(2×1)-reconstructed Si(100) carrying one H on every dimer atom, etch step H2O2(g) → H2O (near the surface, with no covalent bond to it) + O (on the site's own Si and its neighbour Si), with the surface's Si-Si (the named bond) parted (the first reaction of H2O2 near the Si-Si dimer bond of (*Si)2(*SiH)Si(OH)), simulation cell with a 1.18 nm² cross-section parallel to the surface / rev-vdW-DF2//r²SCAN+rVV10 (remark: r2SCAN+rVV10 missed its lab check on barriers; another bond may react more easily) / activation energy from the adsorbed state 0.50 eV / transition-state energy vs. reactants at infinite separation 0.13 eV / reverse activation energy 5.56 eV
H-covered Si₀.₅Ge₀.₅(001) 2×1 surface, epitaxially strained by −2.0% to match Si, reaction H* + H* → H2(g) (recombinative desorption) at the two atoms of one dimer (Ge-H and Ge-H), cell cross-section 2.36 nm² parallel to the surface / rev-vdW-DF2//r²SCAN+rVV10 (remark: r2SCAN+rVV10 missed its lab check on barriers; a higher saddle may lie on the way; one random arrangement of the alloy; other bonds change too; the surface rearranged as it relaxed) / activation energy 1.97 eV / reverse barrier from the adsorbed products 1.01 eV
α-cristobalite SiO₂(101) with 4.9 single Si-OH groups per nm², reaction O-H* + Sb(OEt)3 → O-Sb(OEt)2* + EtOH (first ligand exchange), cell cross-section 1.63 nm² parallel to the surface / ωB97M-V//r²SCAN+rVV10 with a CCSD(T) cluster correction (remark: r2SCAN+rVV10 missed its lab check on barriers; a lower path may exist) / activation energy from the adsorbed state 0.67 eV / saddle-point energy relative to the separated reactants -0.64 eV / reverse barrier from the adsorbed products 0.96 eV / overall reaction barrier, maximum energy rise from any state to a subsequent state, including product desorption 0.82 eV
a-Si₃N₄ slab terminated by NH₂ (4.3 nm⁻²) and NH (4.3 nm⁻²), reaction NH2* + butanal → N=C4H8* + H2O, cell footprint 1.16 nm² / ωB97M-V//r²SCAN+rVV10 (remark: r2SCAN+rVV10 missed its lab check on barriers; its edge-sharing tetrahedra may be unusually reactive; one patch of a glass that a learned potential made; the slab has a lower form) / activation barrier from the adsorbed state 1.70 eV / ETS − E(separated reactants) 0.95 eV